| crystal | case | functional | remark | +4/0 CTL referenced to the VBM of amorphous InGaZnO4 [eV] |
|---|---|---|---|---|
| nitrogen on the oxygen site near the interface of a-SiO2 on a-InGaZnO4 | 1.3 Å from interface 1 in a-InGaZnO4, coordinated by 1 Ga and 2 In | HISS | one site in one model; a metastable level in HSE06; includes a wider rearrangement of the stack; an unsure charge correction; the same calculation in HSE06 missed its lab check | 2.43 |